DFT results

α-quartz silicon dioxide, interstitial platinum atom, charge +2
functional: DFT-r2SCAN
q_Bader(O) for one atom 3.3 Å from the defect center: -1.61 e
q_Bader(Si) for one atom 3.3 Å from the defect center: 3.22 e
q_Bader(O) for one atom 3.4 Å from the defect center: -1.61 e
q_Bader(Si) for one atom 3.4 Å from the defect center: 3.23 e
q_Bader(O) for one atom 3.6 Å from the defect center: -1.61 e

dititanium nitride (P42/mnm), interstitial oxygen diffusion, at the highest saddle for diffusion along [001], O next to 4 Ti
functional: DFT-r2SCAN
O Bader charge: -1.35 e
Bader atomic volume of oxygen: 10.3 Å³

bare amorphous InGaZnO4, surface O atom (bonded to Ga, Zn and In, and to Sn of the adsorbate; 1.7 Å below the adsorbate-free surface's top heavy atom) beside intact adsorbed Sn(NMe2)4, coverage 0.86 per nm²
functional: r²SCAN on r²SCAN+rVV10 geometries
remark: one small patch, and a learned potential made the glass
net Bader charge of the oxygen atom in the ground state: -1.29 e
Bader charge on O in the core-hole state, including the charge of the hole: -0.83 e

alpha-aluminum oxide, complex of an interstitial hydrogen atom and germanium replacing aluminum, charge -2, atom: O with 3 Al at 1.80 to 1.91 Å and 1 Ge at 2.04 Å, 2.0 Å from the defect
functional: DFT-r2SCAN
net Bader charge on O in the ground state: -1.61 e
shift in the QTAIM atomic charge of O from its value in the defect-free crystal: 0.07 e

hydroxylated wz-ZnO(0001) (5.6 μ-OH nm⁻²), surface O atom (bonded to H and 2 Zn; accepting an H bond from O; 0.2 Å above the adsorbate-free surface's top heavy atom) beside reacted acetic acid (split into C2H3O2 (on Zn) and H (on O)), coverage 0.92 per nm²
functional: r²SCAN on r²SCAN+rVV10 geometries
remark: the slab has an unscreened polarization field; other products may be lower
net Bader charge of the oxygen atom in the ground state: -1.28 e
Bader charge on O in the core-hole state, including the charge of the hole: -0.80 e

amorphous HfO2 with 6.7 OH per nm², surface O atom (bonded to Hf, and to Si of the adsorbate; accepting an H bond from O; 1.1 Å below the adsorbate-free surface's top heavy atom) beside reacted SiCl4 (split into Cl3Si (on O) and Cl (on Hf)), coverage 0.84 per nm²
functional: r²SCAN on r²SCAN+rVV10 geometries
remark: one small patch, and a learned potential made the glass; other products may be lower
net Bader charge of the oxygen atom in the ground state: -1.50 e
Bader charge on O in the core-hole state, including the charge of the hole: -0.87 e

gaseous triisopropoxyborane (B(OiPr)3), O atom (bonded to B and C; one of 3 alike), isolated molecule
functional: r²SCAN on r²SCAN+rVV10 geometries
net Bader charge of the oxygen atom in the ground state: -1.38 e
Bader charge on O in the core-hole state, including the charge of the hole: -0.78 e

m-zirconium dioxide, complex of fluorine replacing oxygen and carbon replacing oxygen, charge -1, on the O site with 4 Zr at 2.15 to 2.27 Å and the O site with 3 Zr at 2.05 to 2.16 Å
functional: DFT-r2SCAN
O Bader charge (mean of 3 atoms, 3.1 Å from defect centre): -1.31 e
q_Bader(Zr) for one atom 3.1 Å from the defect center: 2.51 e
q_Bader(Zr) for one atom 3.3 Å from the defect center: 2.66 e
q_Bader(O) for one atom 3.3 Å from the defect center: -1.35 e
q_Bader(O) for one atom 4.0 Å from the defect center: -1.36 e
q_Bader(O) for one atom 4.6 Å from the defect center: -1.31 e

uncovered (111) face of rhodium, O atom (bonded to C and Si) of intact adsorbed Si(OEt)4, coverage 1.01 per nm²
functional: r²SCAN on r²SCAN+rVV10 geometries
remark: the hole is probably overscreened in this small cell; a charge-transfer final state, so the main line may lie higher
Bader charge on O in the core-hole state, including the charge of the hole: -0.80 e
adsorbate Bader electron gain in the core-hole state (overstates charge transfer): 0.50

ordered Hf0.5Zr0.5O2 (Pc), complex of the oxygen vacancy and the oxygen vacancy, polar orthorhombic phase, Hf and Zr in alternate (001) planes, charge 0, on the O site with 2 Hf at 2.12 to 2.24 Å and 2 Zr at 2.15 to 2.26 Å, atom: O with 2 Hf at 2.10 to 2.17 Å and 2 Zr at 2.16 to 2.33 Å, 2.4 Å from the defect
functional: DFT-r2SCAN
remark: the vacancy's electrons may be shared out unevenly
net Bader charge on O in the ground state: -1.36 e
shift in the QTAIM atomic charge of O from its value in the defect-free crystal: -0.02 e

uncovered (0001) face of ruthenium, O atom (in C8H10ORu; bonded to C, and to Ru of the surface) of reacted RuCpEt(CO)2 (split into C8H10ORu (on Ru) and CO (on Ru)), coverage 0.99 per nm²
functional: r²SCAN on r²SCAN+rVV10 geometries
remark: other products may be lower
net Bader charge of the oxygen atom in the ground state: -1.17 e
Bader charge on O in the core-hole state, including the charge of the hole: -0.77 e
adsorbate Bader electron gain in the core-hole state (overstates charge transfer): 0.84

gaseous ozone (O3), O atom (bonded to 2 O), isolated molecule
functional: r²SCAN on r²SCAN+rVV10 geometries
net Bader charge of the oxygen atom in the ground state: 0.20 e
Bader charge on O in the core-hole state, including the charge of the hole: 0.21 e

a-Si3N4 with 4.3 NH2/nm² and 4.3 NH/nm², O atom (in C6O6W; bonded to C, and to Si of the surface) of reacted W(CO)6 (inserted into a surface Si-N bond), coverage 0.86 per nm²
functional: r²SCAN on r²SCAN+rVV10 geometries
remark: one small patch, and a learned potential made the glass; the surface is metastable, as it has a lower form; other products may be lower
net Bader charge of the oxygen atom in the ground state: -1.43 e
Bader charge on O in the core-hole state, including the charge of the hole: -0.85 e
adsorbate Bader electron gain in the core-hole state (overstates charge transfer): 0.25

aluminum nitride, complex of oxygen replacing nitrogen and boron replacing aluminum, charge +1, atom: O with 3 Al at 1.83 to 1.84 Å, part of the defect
functional: DFT-r2SCAN
net Bader charge on O in the ground state: -1.69 e

(2×2) phase of fcc-site O on Ir(111) at 1/4 ML coverage, surface O atom (bonded to Ir, and to C and Ga of the adsorbate; 1.0 Å above the adsorbate-free surface's top heavy atom) beside reacted GaEt3 (split into C2H5Ga (on Ir and O), C2H5 (on O) and C2H5 (on Ir)), coverage 0.98 per nm²
functional: r²SCAN on r²SCAN+rVV10 geometries
remark: other products may be lower
net Bader charge of the oxygen atom in the ground state: -1.11 e
Bader charge on O in the core-hole state, including the charge of the hole: -0.72 e

bare W(110), O atom (bonded to C, and to 2 W of the surface) of intact adsorbed CO2, coverage 0.88 per nm²
functional: r²SCAN on r²SCAN+rVV10 geometries
remark: at best metastable, as a reacted form is lower
net Bader charge of the oxygen atom in the ground state: -1.15 e
Bader charge on O in the core-hole state, including the charge of the hole: -0.75 e
adsorbate Bader electron gain in the core-hole state (overstates charge transfer): 0.72

anatase TiO2 (I41/amd), Y on Ti's site, charge -1, atom: O with 2 Ti at 1.91 to 1.93 Å and 1 Y at 2.24 Å, 2.2 Å from the defect
functional: DFT-r2SCAN
net Bader charge on O in the ground state: -1.20 e
shift in the QTAIM atomic charge of O from its value in the defect-free crystal: -0.04 e

H-covered Si(100)-p(2×1) with all dimers doubly occupied (one H per dimer Si), O atom (in C3H7O; bonded to C, and to Si of the surface) of reacted acetone (turned into C3H7O (with H from the slab, on Si)), coverage 0.85 per nm²
functional: r²SCAN on r²SCAN+rVV10 geometries
remark: other products may be lower
net Bader charge of the oxygen atom in the ground state: -1.39 e
Bader charge on O in the core-hole state, including the charge of the hole: -0.81 e
adsorbate Bader electron gain in the core-hole state (overstates charge transfer): 0.22

o-phase Hf0.5Zr0.5O2 MIM stack (TiN(111) electrodes, O excess of 5.6 atoms nm⁻²), O atom (bonded to 2 Hf at 2.00 to 2.11 Å and 1 Zr at 2.09 Å; 3.9 Å into the orthorhombic Hf0.5Zr0.5O2 from the electrode's outer plane that the polarization points towards) in a stack
functional: DFT-r2SCAN
remark: one small model of the interface; the oxide has a head-to-head domain wall
ground-state net Bader charge on the oxygen atom: -1.33 e

clean Si0.5Ge0.5(100)-p(2×2) with buckled dimers, O atom (bonded to H and C) of intact adsorbed acetic acid, coverage 0.82 per nm²
functional: r²SCAN on r²SCAN+rVV10 geometries
remark: one random arrangement of the alloy
net Bader charge of the oxygen atom in the ground state: -1.21 e

uncovered (111) face of copper, O atom (bonded to C and Si, and to Cu of the surface) of intact adsorbed SiMe3(OMe), coverage 1.14 per nm²
functional: r²SCAN on r²SCAN+rVV10 geometries
net Bader charge of the oxygen atom in the ground state: -1.38 e
Bader charge on O in the core-hole state, including the charge of the hole: -0.82 e
adsorbate Bader electron gain in the core-hole state (overstates charge transfer): 0.29

bare Pnma-NiSi(010) (shortest cell edge along b), O atom (bonded to H and O) of intact adsorbed H2O2, coverage 0.89 per nm²
functional: r²SCAN on r²SCAN+rVV10 geometries
remark: the thin slab distorts; the surface is metastable, as it has a lower form; at best metastable, as a reacted form is lower
net Bader charge of the oxygen atom in the ground state: -0.54 e
Bader charge on O in the core-hole state, including the charge of the hole: -0.56 e
adsorbate Bader electron gain in the core-hole state (overstates charge transfer): 1.01

monoclinic HfO2(010) between TiN(001) electrodes with 3.7 more O per nm², O atom (bonded to 1 Ti at 1.70 Å and 1 Mg at 1.96 Å with an angle of 127°; bonded to the added Mg; 2.0 Å into the monoclinic HfO2(010) from the electrode's outer plane) at Mg on Hf's site (3.2 Å into the monoclinic HfO2(010) from the electrode's outer plane) in a stack
functional: DFT-r2SCAN
remark: one small model of the interface
ground-state net Bader charge on the oxygen atom: -1.16 e
core-hole-induced increase in on-site electron occupation for bands within about 1 eV of EF: 0.00

bixbyite In2O3 (Ia-3), C on O's site, charge +2
functional: DFT-r2SCAN
q_Bader(O) for one atom 1.7 Å from the defect center: -1.27 e
q_Bader(In) for one atom 1.9 Å from the defect center: 1.75 e
q_Bader(In) for one atom 2.2 Å from the defect center: 1.38 e
q_Bader(O) for one atom 2.4 Å from the defect center: -1.28 e
q_Bader(O) for one atom 2.6 Å from the defect center: -1.27 e
q_Bader(In) for one atom 2.6 Å from the defect center: 1.81 e